First-principles data

When CoNi2ZnGe (R3m) is calculated with r2SCAN, the magnetization M is 0.4 Bohr magnetons per atom.